DFT results

1. CrMoSc2 in P4mm, #99, v_Cr[0] center, 32-atom supercell, elemental reference states: r²SCAN+rVV10 E_f 1.38 eV
2. Ga3In3PSb5 in Cm, #8, P_Sb[0] center (site 4 of 5), 36-atom supercell, elemental reference states: TM (remark: doubtful: it includes the strain energy of another functional's geometry) E_f -0.18 eV
3. ordered In0.6Al0.4P0.4As0.6 in Imm2, #44, As_i[0] center, 30-atom supercell, elemental reference states: r²SCAN E_f 3.00 eV
4. Au6La5Ca in C2/m, #12, v_Au[0] center (next to 6 Au, 2 Ca and 6 La), 24-atom supercell, elemental reference states: GGA-PBEsol E_f 1.73 eV
5. Au6Cu3Ga2 in P-1, neutral Au-on-Ga antisite, 33-atom cell, from the pure elements: PET-OMAD-S (machine-learned potential) E_f 0.48 eV
6. Ni5Co4Fe4 in I4/m, #87, v_Fe[0] center, 26-atom supercell, elemental reference states: GGA-PBEsol E_f 1.86 eV
7. ZnCa2NSb in P4/mmm, #123, v_Ca[0] center, 30-atom supercell, elemental reference states: GGA-PBEsol E_f 3.31 eV
8. GaHg2CuSe4 in I-42m, #121, Cu_Ga[0] center, 32-atom supercell, elemental reference states: r²SCAN E_f 1.61 eV
9. WTa2ZrC4 in I-4m2, #119, v_Zr[0] center, 32-atom supercell, elemental reference states: vdW-DF2 (remark: doubtful: it includes the strain energy of another functional's geometry) E_f 2.16 eV
10. Ni2LiIO6 in R3, #146, v_O[0] center (4-fold site), 40-atom supercell, elemental reference states: r²SCAN (remark: doubtful: it includes the strain energy of another functional's geometry) E_f 2.98 eV
11. ordered IrGa0.75Al0.25 in P4/mmm, #123, Ir_Ga[0] center (site 1 of 2), 32-atom supercell, elemental reference states: GGA-PBEsol E_f 2.16 eV
12. Zn8LaMg4 in C2/m, #12, Zn_Mg[0] center (site 1 of 2), 26-atom supercell, elemental reference states: r²SCAN+SOC (remark: doubtful: it includes the strain energy of another functional's geometry) E_f 0.09 eV
13. In3GaSb4 in Pmm2, neutral Sb interstitial, 32-atom cell, from the pure elements: r²SCAN (remark: doubtful) E_f 3.16 eV
14. Zn3Cd3SSe5 in P3m1, #156, v_Cd[0] center (site 3 of 3), 36-atom supercell, elemental reference states: MACE-MPA-0 (machine-learned potential) E_f 2.46 eV
15. K2SiH6 (potassium hexahydridosilicate) in Fm-3m, #225, F_i[0] center, 36-atom supercell, elemental reference states: BLYP E_f -3.45 eV
16. SrVZnF6 in P312, neutral F vacancy, 27-atom cell, from the pure elements: GGA-PBEsol E_f 4.46 eV